DFT results

* AsOF [P2₁, #4]: r²SCAN+rVV10 electron effective mass for density of states calculations 2.0 mₑ, 300 K effective density of conduction-band states N_C 6.9e+19 cm⁻³, energy of the next conduction band above the lowest one 0.53 eV, hole effective mass m_p* 2.1 mₑ, density-of-states mass m_d* for holes 3.6 mₑ, effective density of states in the valence band at 300 K 1.7e+20 cm⁻³
* intermetallic Mg₅RhIn₂ [I4/mmm, #139]: DFT-r2SCAN average volume per atom 19.9 Å3/atom
* intermetallic RhPd₁₂Au₃ [P4/mmm, #123]: DFT-r2SCAN spontaneous magnetization 0.25 T, Fermi-level spin polarization -61 %
* Pu₂SbTe [P4/mmm, #123]: r²SCAN+rVV10 D(E_F) with spin-orbit interaction 2.35 per eV per atom
* Ni5GeSi [P4/mmm]: DFT-r2SCAN second-order elastic constant C11 304 GPa, second-order elastic constant C12 138 GPa, second-order elastic constant C13 164 GPa, second-order elastic constant C33 287 GPa, second-order elastic constant C44 123 GPa, second-order elastic constant C66 98.8 GPa
* BaLaZn₂Si₂ (barium lanthanum zinc silicide) [P-3m1, #164]: DFT-r2SCAN wavelength of the reflectance dip 490 nm, R_min at the reflectivity dip 38 %
* CaCeCu₂Si₂ (calcium cerium copper silicide) [P-3m1, #164]: DFT-r2SCAN E_f -0.56 eV per atom
* intermetallic Sc₄Rh₂PdZn [R-3m, #166]: DFT-r2SCAN volume-normalised absorption cross-section of a small spherical particle in water over 400–700 nm 23 μm²/μm³, volume-normalised absorption cross-section of a small spherical particle in water over 700–1350 nm 7.7 μm²/μm³